Computed values

## alpha-quartz GeO2 [P3121], Al on Ge's site next to interstitial H, charge +1, spin 1/2, about C1 symmetry, nucleus: Ge with 4 O at 1.73 to 1.75 Å, 4.02 Å from the atom with the most spin
DD-PBE0 on HSE06 geometries results
remark: HSE06, which gave the structure, may spread the hole too far
⁷³Ge quadrupolar coupling constant: 11.9 MHz
spin density integrated over the atom's Voronoi cell: -0.001 electrons